According to hybrid DFT (HSE06), Au2Cu2La [I4/mmm] has a lowest zone-center optical phonon frequency (negative if imaginary) of 47.55 cm⁻¹.
At the DFT-PBEsol level, MgMnO6Te [P312] (remark: not the ground state) shows a lowest zone-center optical phonon frequency (negative if imaginary) of 170.4 cm⁻¹.
According to MACE-MPA-0 (machine-learned potential), CLaSi2Ta2 [P4/mmm] has a lowest zone-center optical phonon frequency (negative if imaginary) of 88.74 cm⁻¹.
At the SOGGA level, Al5As4InSb2 [P3m1] shows a lowest zone-center optical phonon frequency (negative if imaginary) of 25.78 cm⁻¹.
At the DFT (r2SCAN) level, FePdSe4 [P21/c] shows a lowest zone-center optical phonon frequency (negative if imaginary) of 84.96 cm⁻¹.
According to MACE-MPA-0 (machine-learned potential), IrNi3Si5V3 [R3m] has a lowest zone-center optical phonon frequency (negative if imaginary) of 49.09 cm⁻¹.
At the DFT-PBEsol level, Rb2LiMnH6 [P-3m1] shows a lowest zone-center optical phonon frequency (negative if imaginary) of 58.96 cm⁻¹.
According to MACE-MPA-0 (machine-learned potential), PdCoNi6 [Pmm2] has a lowest zone-center optical phonon frequency (negative if imaginary) of 122.5 cm⁻¹.
At the rigid-ion Morse (force field) level, Sc2Ti2O7 [Fd-3m] shows a lowest zone-center optical phonon frequency (negative if imaginary) of -119.6 cm⁻¹.
According to EAM (force field), TaNiCu2 [Pmmn] has a lowest zone-center optical phonon frequency (negative if imaginary) of 92.62 cm⁻¹.
According to DFT (LDA), Nb4Zn3 [P6/mmm] has a lowest zone-center optical phonon frequency (negative if imaginary) of 136.5 cm⁻¹.
At the PET-MAD-S 1.6 (machine-learned potential) level, As8AuPt3 [R-3] shows a lowest zone-center optical phonon frequency (negative if imaginary) of 88.77 cm⁻¹.